Simulation summary

- low-density a-InGaZnO4 (ρ = 4.75 g/cm³), O atom (bonded to 2 In and 1 Ga; 3.40 Å from the defect) at an O vacancy (charge 0; the missing O was bonded to 3 In; nearest metals In at 1.7 Å, In at 1.9 Å, In at 2.0 Å, Zn at 3.1 Å and Zn at 3.4 Å): r2SCAN meta-GGA (remark: such values missed their lab check; a learned potential made the glass) C_Q(¹⁷O) 3.39 MHz, asymmetry parameter of the nuclear quadrupole interaction 0.46